Computed values

transition state for conversion of Al(CH3)(NH2)Cl and NH3 into Al(NH2)2Cl and CH4 by homogeneous vapor-phase protonolysis, singlet pathway / ωB97X-D3(BJ) / magnitude of the imaginary frequency 1502 cm-1 / Al-H distance (additional bond between the two reactants) 1.80 Å / Al-H Mayer bond order (additional bond between the two reactants) 0.18 / total Hirshfeld charge on the first reactant's atoms -0.05 e
α-alumina, O self-interstitial paired with an O self-interstitial, charge +2, C1 symmetry, local vibrational mode: the highest of 2, mainly a stretch of O-O / PBEsol at r2SCAN's lattice (remark: its lab check passed, but had no case like this) / harmonic wavenumber 1090 cm-1
gaseous TeCl(OtBu)⁻, doublet, anion of: (tert-butoxo)chlorotellurium / ωB97X-D3(BJ) / Hirshfeld charge on the Te atom 0.00 e / Hirshfeld charge on the Cl atom -0.57 e / Hirshfeld charge on the tert-butoxo ligand -0.42 e / Hirshfeld spin population on the Te atom 0.82 / Hirshfeld spin population on the Cl atom 0.05 / Hirshfeld spin population on the tert-butoxo ligand 0.13
Ni–acac bond scission Ni(acac)* → Ni* + acac* on the Ni/Si-terminated (111) surface of NiSi, acac: acetylacetonate / r2SCAN+rVV10//rev-vdW-DF2 (remark: the same calculation in rev-vdW-DF2 missed its lab check; no saddle was found on the path) / energy of the proposed path's top above the adsorbed reactant 0.16 eV
bilayer of α-In2Se3-type Al2Se3 (fourfold side down) on α-In2Se3-type Al2Se3 (fourfold side up) in AcBbA BaAcB stacking, site letters run upward through the stack, cations lowercase and anions uppercase / rev-vdW-DF2 with spin-orbit coupling (remark: not checked against measurements) / valence band maximum relative to the vacuum above (at Γ) -6.571 eV / share of the valence band maximum on layer 1 from the bottom 50 % / share of the valence band maximum on layer 2 from the bottom 50 % / conduction band minimum relative to the vacuum above (at M) -5.119 eV / share of the conduction band minimum on layer 1 from the bottom 50 % / share of the conduction band minimum on layer 2 from the bottom 50 %
SiI2OC(CH3)(CHC(CH3)(O))* → acac* + SiI2* on Co/Si-terminated CoSi2(110), acac: acetylacetonate / harmonic transition-state theory on optB88-vdW//rev-vdW-DF2 (remark: the same calculation in rev-vdW-DF2 missed its lab check on barriers; an adsorbate has partly split) / log10 of the backward rate constant in s⁻¹ (300 °C, per site at unit coverages) 8.9
cubic InAl3P4 (P-43m, #215), Cr dopant on an Al site, alloy with an ordered atomic arrangement / r2SCAN with HSE06 band edges (remark: less sure for a partly filled d or f shell; a charge may not be stable; the host's gap may be too narrow; this method missed its lab check) / transition level above valence band (-1/-2) 2.34 eV / transition level below conduction band (-1/-2) 0.06 eV
4H-SiC (P63mc), Cl on C's site next to Mg on Si's site, in its lowest form at each charge / DD-r2SCAN (remark: not checked against measurements) / relaxation volume (charge +1, Fermi level at the valence band top) 15.4 Å³ / relaxation volume (charge +1, Fermi level at the conduction band bottom) 15.8 Å³ / slope of the formation energy with tensile biaxial strain in the (001) plane (charge +1, Fermi level at the valence band top) -429 meV/% / slope of the formation energy with tensile strain under uniaxial stress along [100] (charge +1, Fermi level at the valence band top, minimum over orientations) -216 meV/% / slope of the formation energy with tensile strain under uniaxial stress along [100] (charge +1, Fermi level at the valence band top, maximum over orientations) -149 meV/%